Computed values

Task: estimate the PET-OMAD-S (machine-learned potential) result for GeSiO4 (space group Cmmm) (-1.6% uniaxial strain along [100]).
Answer: atomic volume 8.5 Å3/atom

Q: What does LDA give for Ge₂O₈SiZr (space group C2/m)?
A: The atomic volume is 9.5 Å3/atom.